{"formula": "Li2SrSnSe4 (lithium strontium tin selenide)", "sg": "I-42m, #121", "case": "substitutional Mg on the Li site, 1/8 substitution", "xc": "PET-OMAD-S (machine-learned potential)", "substitutional energy [eV]": 0.09}
{"formula": "FrTl2Cl3", "sg": "I4/mmm", "xc": "HSE06 hybrid DFT", "calculated minimum direct energy gap [eV]": 4.138, "hole effective mass (harmonic mean over directions) [m0]": 0.812}
{"formula": "Ta2WMoO11 (tantalum tungsten molybdenum oxide)", "sg": "R3m, #160", "case": "2D slab, 1-layer", "xc": "HISS", "CBM effective mass [m0]": 0.62}
{"formula": "Ti4RuPd", "sg": "P4/mmm", "case": "(101) surface, 8.7 Å film", "xc": "MVS", "DOS within ~0.2 eV of EF [states/eV per atom]": 0.875}
{"formula": "InBi2Se4 (indium bismuth selenide)", "sg": "R-3m, #166", "case": "2D slab, 1-layer", "xc": "r2SCAN+D4+SOC", "work function Φ [eV]": 4.73}
{"formula": "TaW3Se5Te3", "sg": "P3m1", "case": "As substituting for Se (site 1 of 5), 1 in 15", "xc": "PET-OMAD-S (machine-learned potential)", "remark": "doubtful: it includes the strain energy of another functional's geometry", "substitutional energy [eV]": 1.13}
{"formula": "TiTa2Mo3 intermetallic", "sg": "P4/mmm, #123", "case": "neutral vacant Ta site, 24-atom host supercell", "xc": "r2SCAN meta-GGA", "mean outward NN displacement Δr around the defect [Å]": -0.048, "largest displacement of a host atom [Å]": 0.064}
{"formula": "Mn2Hg5", "sg": "P4/mbm", "case": "(100) surface, 14.6 Å film", "xc": "DFT-LDA", "DOS within ~0.2 eV of EF [states/eV per atom]": 0.661, "electron spin polarization in an energy window around EF [%]": -52.74, "maximum site-projected spin moment [μB]": 3.854}